SCAN+rVV10 gives K₂FeRuO₆ (space group R3m) (remark: doubtful: it includes the strain energy of another functional's geometry) a KRuO₃–KFeO₃ mixing energy (R3̄m endmembers as reference) of -64.65 meV per atom.